DFT results

ScF$_3$ (scandium fluoride) (Pm$\bar{3}$m), Pb atom occupying a Sc lattice site ($\mathrm{Pb_{Sc}}$), 1/8 substitution by HSE → computed widest gap near the Fermi level 3.623 eV, computed gap between filled and empty levels 0.988 eV, net spin moment of the cell 1 μB, largest spin moment on one atom 0.286 μB
RbTl2F7 (Cmmm) by PET-MAD-S 1.6 (machine-learned potential) → volume 17 Å³/atom
Cu$_2$SiSe$_3$ (Cmc2$_1$) by r²SCAN → mean electron mass 0.13 m_e
BaPdZn2 (Cmcm), (001) surface, 11.3 Å film by GGA-PBEsol → surface energy 0.8 J/m2
Hf$_2$Nb$_2$CoNiGe$_4$ (Cm) by r²SCAN → volume 16 Å³/atom
TaNbWSi6 (Fmm2) by r²SCAN → density of states within about 0.2 eV of the Fermi level 0.244 states/eV per atom
Pd$_6$Ag$_7$Hg intermetallic (C2) by r²SCAN → density of states within about 0.4 eV of the Fermi level 0.351 states/eV per atom
Nb$_6$WC$_2$N$_5$ (P1) by r2SCAN+SOC → density of states within about 0.4 eV of the Fermi level 0.298 states/eV per atom
PdNiSn$_4$ intermetallic (P2$_1$/c) by DFT-LDA (remark: doubtful: it includes the strain energy of another functional's geometry) → energy of formation -0.2 eV/atom
Mg2Cd3S2Se3 (Cm), Be substituting for Mg (next to 1 S and 3 Se), 1 in 6 by DD-RSH-CAM → computed widest gap near the Fermi level 2.592 eV, computed gap between filled and empty levels 2.592 eV
Nb4W3 (Cm) by GGA-PBEsol → lowest optical phonon at the zone centre (negative if imaginary) 106.6 cm⁻¹
PdAu$_3$ intermetallic (Pmm2) by optPBE-vdW → density of states within about 0.4 eV of the Fermi level 0.377 states/eV per atom
nickel platinum fluoride (Ni$_2$PtF$_8$) (C2/m), (001) surface plane, 8.3 Å thick layer by GGA-PBEsol (remark: not the ground state) → largest spin moment on one atom 1.623 μB
ordered Ba$_{0.8}$Sr$_{0.2}$Au (P4/mmm), Cd atom occupying an Au lattice site ($\mathrm{Cd_{Au}}$) (site 1 of 3), 20% Cd doping by r²SCAN → density of states within about 0.4 eV of the Fermi level 0.735 states/eV per atom
BaSr$_3$Sb$_2$O (I4mm), (100) surface plane, 9.9 Å thick layer by TASK → computed smallest direct gap 1.286 eV
Mg$_5$Sc$_3$ intermetallic (I4/mmm), (100) surface plane, 12.6 Å thick layer by GGA-PBEsol → density of states within about 0.2 eV of the Fermi level 1.144 states/eV per atom
VSi$_2$ (vanadium disilicide) (I4/mmm), Ge atom occupying a Si lattice site ($\mathrm{Ge_{Si}}$), 1/18 substitution by GGA-PBEsol → density of states within about 0.4 eV of the Fermi level 0.430 states/eV per atom
W$_3$SiO$_8$ (Immm) by WC (remark: doubtful: it includes the strain energy of another functional's geometry) → energy of formation -2.2 eV/atom
hafnium gallium nitride (Hf$_6$Ga$_2$N) (P4/mmm) by r²SCAN → volume 18 Å³/atom
cesium zinc arsenide (CsZnAs) (P6$_3$/mmc), neutral Zn-on-As antisite ($\mathrm{Zn_{As}}$), pure-element reservoirs, 24-atom supercell by BEEF-vdW (remark: doubtful: it includes the strain energy of another functional's geometry) → defect formation energy 2.2 eV
SrZn$_3$Ga intermetallic (I4mm), Sn atom occupying a Ga lattice site ($\mathrm{Sn_{Ga}}$), 1/5 substitution by r²SCAN → density of states within about 0.4 eV of the Fermi level 0.394 states/eV per atom
MgLaZnIn intermetallic (F$\bar{4}$3m) by MACE-MPA-0 (machine-learned potential) → energy of formation -0.4 eV/atom
AlB2-type yttrium disilicide, Re atom occupying an Y lattice site ($\mathrm{Re_{Y}}$), 25% Re doping by BEEF-vdW → density of states within about 0.4 eV of the Fermi level 0.422 states/eV per atom
chromium sulfide (Cr$_5$S$_8$) (C2/m), Se atom occupying a S lattice site ($\mathrm{Se_{S}}$) (site 2 of 3), 1/16 substitution by GGA-PBEsol (remark: not the ground state) → substitution energy 0.5 eV